Simulation summary

Task: estimate the r2SCAN+rVV10 result for MgSb₂Te₄ in R3̄m, rhombohedral (temperature: 300 K).
Answer: single-grain lattice thermal conductivity κl (a axis, 100 nm grain) 1.6 W/(m K), intragrain lattice thermal conductivity along b for a grain size of 100 nm 1.6 W/(m K) and lattice thermal conductivity along the c axis within a single 100 nm grain 0.46 W/(m K)